crystal & system & theory & remark & result \\
\hline
individual Hf adatom at the Ti(0001) B-step with triangular microfacets & - & DFT-PBEsol & the adatom is metastable, as it's lower once it enters or rearranges the surface & shortest distance to an Ti atom at the bottom of the step 2.55 Å; Hirshfeld spin moment, absolute value, at the step's foot 0.00 μB \\
reaction Co(iPr-amd)2* → Co(CH3CH(CH3)NC(CH2)NCH(CH3)CH3)(iPr-amd)* + H* on Si-terminated CoSi2(111) precovered with 6.1 H per nm² & 1.49 nm² cell, iPr-amd: N,N'-diisopropylacetamidinate & RPBE//rev-vdW-DF2 & any barrier to entering the layer is left out; may be bound too weakly, as this method favours another spin & transition-state energy referenced to the vapor-phase reactant 2.64 eV \\
hydroxylated α-cristobalite SiO2(101) (single silanols, 4.9 OH/nm²) & band of the O-H stretch of hydrogen-bonded OH bonded to Si (one mode per cell) at the reacting site after the step Hf-O-H* + Ti(OMe)4 → Hf-O-Ti(OMe)3* + MeOH (earlier: HfCl4 binds at O-H and loses Cl as HCl, then H2O replaces the grafted group's Cl with OH, releasing HCl (three times)), cell area 1.6 nm² & r2SCAN+rVV10 & such values missed their lab check in r2SCAN+rVV10; the product may have lower forms & ω_harm 3090 cm⁻¹; ω_harm (D in place of H) 2262 cm⁻¹ \\
pristine tantalum (110) substrate & Hf atom (bonded to 3 N, H and C, and to Ta of the surface) of intact adsorbed HfCp(NMe2)3, adsorption density 0.81 nm⁻² & r2SCAN ΔSCF on r2SCAN+rVV10 geometries & its lab check passed, but had no case like this; partly dissociated, with a bond stretched by over 18%; its calibration, in a metal, may not carry over; less sure for a transition metal in a compound & Hf 4f7/2 core-level binding energy relative to E_F (calibrated against one experimental peak) 15.15 eV \\
Ta3N5 glass & reaction Ta-N + NH3 → Ta-NH2 + H-N of one molecule with one Ta-N bond, minimum encountered when sampling such bonds & r2SCAN on r2SCAN+rVV10 geometries & barely checked against measurements; a learned potential made the glass; probably about 0.2 eV too low, to judge by coupled cluster on molecules; the search is unsure in glasses with a metal; the molecule may have easier ways to react; the attacked bond doesn't fully break & energy of the activated complex relative to the free gas and the bare glass 0.73 eV \\
N on Si's site with added H near the interface of SiO2 on Si0.75Ge0.25(001) strained to Si & distance from interface 1 into the Si0.75Ge0.25: 3.8 Å & DFT (r2SCAN) & one site in one model; the passivant doesn't stay bonded at the defect; not checked against measurements & binding energy of H relative to an interstitial H 8.3 Å into the Si0.75Ge0.25, E_F at the VBM of Si0.75Ge0.25 (positive = bound) 1.87 eV; E_bind(H) w.r.t. H_i 8.3 Å into Si0.75Ge0.25, positive if bound, E_F = E_midgap of Si0.75Ge0.25 2.00 eV; binding energy (bound if positive) versus interstitial H at a depth of 8.3 Å in Si0.75Ge0.25, Fermi energy at the CBM of Si0.75Ge0.25 1.43 eV \\
gas-phase dissociation TiCl3(dmae)⁻ → TiCl3⁻ + dmae & dmae: 2-dimethylaminoethoxo & ωB97M-V//ωB97X-D3(BJ) & not checked against measurements & fragmentation energy at 0 K 4.42 eV \\
the gas-phase protolysis TaI5 + H2O2 → Ta(OOH)I4 + HI & - & CCSD(T)//ωB97X-D3(BJ) & the same calculation in ωB97M-V missed its lab check on transition metals' reaction enthalpies & reaction enthalpy ΔH_r (298 K) -35.1 kJ/mol \\